Simulation summary

r²SCAN+rVV10 run on glassy ZrSiO4, one He atom, transition state for passage through the bottleneck of one cell (ring of 3 Zr, 4 Si and 7 O), centred 1.59 Å from the nearest atom of the undeformed glass, tightest contact He to O at 2.08 Å (remark: a learned potential made the glass) finished: atoms-in-molecules (AIM) charge on helium = -0.03 e, greatest distance moved by any atom of the glass = 0.50 Å, energy cost of deforming the glass = 0.36 eV
r²SCAN+rVV10 run on glassy Si3N4, one He atom, saddle point at a single cell's diffusion bottleneck, in an Si4N4 ring, centered 1.85 Å from the closest atom of the guest-free glass, closest contact d(He–N) = 2.02 Å (remark: a learned potential made the glass) finished: atoms-in-molecules (AIM) charge on helium = -0.08 e, greatest distance moved by any atom of the glass = 0.18 Å, energy cost of deforming the glass = 0.28 eV